HF-adsorbed a-HfO₂ (10.0 HF/nm², initially bare surface), reaction HF(g) → HF(surface, split or whole), surface unit cell of 1.20 nm²
functional: r2SCAN+rVV10
remark: not checked against measurements; a rebuilt layer, which a real surface needn't reach; one patch of a glass that a learned potential made
avg. reaction energy, zero to current coverage: -1.58 eV
average ΔE of reaction over the coverage range from 7.5 per nm² to the present coverage: -1.20 eV

copper (111) surface, bare before adsorption, with 9.1 × 10¹⁴ H atoms/cm² adsorbed, reaction 1/2 H2(g) → H(surface), surface unit cell of 0.66 nm²
functional: RPBE//r2SCAN+rVV10
remark: r2SCAN+rVV10 missed its lab check
avg. reaction energy, zero to current coverage: -0.07 eV
average ΔE of reaction over the coverage range from 6.1 per nm² to the present coverage: -0.06 eV

β-Si₃N₄(0001) with 2.7 HF/nm² adsorbed on a surface initially bearing 6.0 F/nm² and 6.0 NH/nm², reaction HF(g) → HF(surface, split or whole), surface unit cell of 1.50 nm²
functional: RPBE//r2SCAN+rVV10
remark: not checked against measurements; a rebuilt layer, which a real surface needn't reach
avg. reaction energy, zero to current coverage: -0.62 eV
average ΔE of reaction over the coverage range from 1.3 per nm² to the present coverage: -0.57 eV

aluminum (110) surface, bare before adsorption, with 2.2 × 10¹⁴ Cl atoms/cm² adsorbed, reaction 1/2 Cl2(g) → Cl(surface), surface unit cell of 0.90 nm²
functional: RPBE//r2SCAN+rVV10
remark: r2SCAN+rVV10 missed its lab check
avg. reaction energy, zero to current coverage: -2.15 eV
average ΔE of reaction over the coverage range from 1.1 per nm² to the present coverage: -2.12 eV

initially bare Ge(100), with buckled dimers (p(2×2)), after adsorbing 3.1 F per nm², reaction 1/2 F2(g) → F(surface), 1.28 nm² cell
functional: HSE06//r2SCAN+rVV10
remark: r2SCAN+rVV10 missed its lab check on metals
avg. reaction energy, zero to current coverage: -3.68 eV
average ΔE of reaction over the coverage range from 1.6 per nm² to the present coverage: -3.64 eV

initially clean AlN(101̄0) with 2.2 adsorbed HCl molecules per nm², reaction HCl(g) → HCl(surface, split or whole), surface unit cell of 0.93 nm²
functional: HSE06//r2SCAN+rVV10
remark: not checked against measurements
avg. reaction energy, zero to current coverage: -3.47 eV
average ΔE of reaction over the coverage range from 1.1 per nm² to the present coverage: -3.67 eV

initially clean Si(100)-p(2×2) with buckled dimers after adsorption of 6.8 Cl atoms per nm², reaction 1/2 Cl2(g) → Cl(surface), surface unit cell of 1.18 nm²
functional: r2SCAN+rVV10
remark: this method missed its lab check on metals
avg. reaction energy, zero to current coverage: -2.85 eV
average ΔE of reaction over the coverage range from 5.1 per nm² to the present coverage: -2.87 eV

Si₀.₅Ge₀.₅(100)-2×1 with one Cl per dimer atom, post-replacement of 4.9 Cl/nm² with F, reaction Cl(surface) + 1/2 F2(g) → F(surface) + 1/2 Cl2(g), surface unit cell of 1.23 nm²
functional: r2SCAN+rVV10
remark: this method missed its lab check on metals; a rebuilt layer, which a real surface needn't reach; one random arrangement of the alloy
avg. reaction energy, zero to current coverage: -1.94 eV

OH-covered bixbyite-type In₂O₃(111) with 3.4 nm⁻² bridge-bonded OH, after one-for-one F-for-OH exchange of 3.4 OH nm⁻², reaction OH(surface) + 1/2 F2(g) → F(surface) + 1/2 O2(g) + 1/2 H2(g), surface unit cell of 1.78 nm²
functional: rev-vdW-DF2//r2SCAN+rVV10
remark: not checked against measurements
avg. reaction energy, zero to current coverage: -0.55 eV

F/InP(110) with 8.2 F atoms nm⁻² adsorbed on the originally clean surface, reaction F(g) → F(surface), surface unit cell of 1.47 nm²
functional: RPBE//r2SCAN+rVV10
remark: r2SCAN+rVV10 missed its lab check on metals; a rebuilt layer, which a real surface needn't reach
avg. reaction energy, zero to current coverage: -4.06 eV

restructured a-SiO₂ terminated by free OH after adsorption of 2.8 HCl molecules per nm², reaction HCl(g) → HCl(surface, split or whole), surface unit cell of 1.45 nm²
functional: HSE06//r2SCAN+rVV10
remark: not checked against measurements; a rebuilt layer, which a real surface needn't reach; its edge-sharing tetrahedra may be unusually reactive; one patch of a glass that a learned potential made
avg. reaction energy, zero to current coverage: -0.87 eV
average ΔE of reaction over the coverage range from 1.4 per nm² to the present coverage: -0.58 eV

HBr-adsorbed a-InGaZnO₄ (7.7 HBr/nm², initially bare surface), reaction HBr(g) → HBr(surface, split or whole), surface unit cell of 1.16 nm²
functional: RPBE//r2SCAN+rVV10
remark: not checked against measurements; a rebuilt layer, which a real surface needn't reach; one patch of a glass that a learned potential made
avg. reaction energy, zero to current coverage: -1.24 eV
average ΔE of reaction over the coverage range from 6.0 per nm² to the present coverage: -0.88 eV

(101) surface of anatase TiO₂, initially clean, following adsorption of 3.4 HBr nm⁻², reaction HBr(g) → HBr(surface, split or whole), surface unit cell of 1.16 nm²
functional: rev-vdW-DF2//r2SCAN+rVV10
remark: not checked against measurements
avg. reaction energy, zero to current coverage: -1.08 eV
average ΔE of reaction over the coverage range from 2.6 per nm² to the present coverage: -1.13 eV

ruthenium (0001) surface, bare before adsorption, with 4.0 × 10¹⁴ H atoms/cm² adsorbed, reaction H(g) → H(surface), surface unit cell of 0.76 nm²
functional: r2SCAN+rVV10
remark: this method missed its lab check
avg. reaction energy, zero to current coverage: -3.05 eV

iridium (111) surface, bare before adsorption, with 5.2 × 10¹⁴ H atoms/cm² adsorbed, reaction 1/2 H2(g) → H(surface), surface unit cell of 0.76 nm²
functional: RPBE//r2SCAN+rVV10
remark: r2SCAN+rVV10 missed its lab check
avg. reaction energy, zero to current coverage: -0.35 eV
average ΔE of reaction over the coverage range from 3.9 per nm² to the present coverage: -0.24 eV

Mo(110), with half a layer of O in threefold hollows (2×1), after adsorbing 21.5 F per nm², reaction 1/2 F2(g) → F(surface), 1.12 nm² cell
functional: r2SCAN+rVV10
remark: this method missed its lab check; a rebuilt layer, which a real surface needn't reach
avg. reaction energy, zero to current coverage: -3.59 eV
average ΔE of reaction over the coverage range from 14.3 per nm² to the present coverage: -3.60 eV

restructured amorphous Al₂O₃ surface bearing OH groups following uptake of 5.4 HF per nm², reaction HF(g) → HF(surface, split or whole), surface unit cell of 1.11 nm²
functional: r2SCAN+rVV10
remark: not checked against measurements; a rebuilt layer, which a real surface needn't reach; one patch of a glass that a learned potential made
avg. reaction energy, zero to current coverage: -1.46 eV
average ΔE of reaction over the coverage range from 3.6 per nm² to the present coverage: -1.32 eV

rearranged clean β-Ga₂O₃(010) + 14.6 H(ads) per nm², reaction 1/2 H2(g) → H(surface), surface unit cell of 1.37 nm²
functional: HSE06//r2SCAN+rVV10
remark: not checked against measurements; a rebuilt layer, which a real surface needn't reach
avg. reaction energy, zero to current coverage: -0.39 eV
average ΔE of reaction over the coverage range from 10.2 per nm² to the present coverage: -0.06 eV

initially bare TiN(100), after replacing 8.4 N per nm² by 2 O each, reaction N(surface) + 2 H2O(g) → 2 O(surface) + NH3(g) + 1/2 H2(g), surface unit cell of 0.71 nm²
functional: rev-vdW-DF2//r2SCAN+rVV10
remark: not checked against measurements; a rebuilt layer, which a real surface needn't reach
avg. reaction energy, zero to current coverage: -2.08 eV
average ΔE of reaction over the coverage range from 5.6 per nm² to the present coverage: -2.40 eV

fluorinated ZnO(0001) (wurtzite, starting from 5.6 bridging F/nm², 2.8 O/nm² removed, 2 F added per removed O), reaction O(surface) + F2(g) → 2 F(surface) + 1/2 O2(g), surface unit cell of 1.08 nm²
functional: r2SCAN+rVV10
remark: not checked against measurements; a rebuilt layer, which a real surface needn't reach; the polar slab has an unscreened field
avg. reaction energy, zero to current coverage: -4.97 eV

initially bare RuAl(110), after adsorbing 8.0 N per nm², reaction 1/2 N2(g) → N(surface), 1.00 nm² cell
functional: rev-vdW-DF2//r2SCAN+rVV10
remark: r2SCAN+rVV10 missed its lab check; r2SCAN+rVV10's magnetism here may be an artefact; this coverage is unstable against its neighbours, or a lower structure was missed
avg. reaction energy, zero to current coverage: -0.37 eV
average ΔE of reaction over the coverage range from 4.0 per nm² to the present coverage: 0.03 eV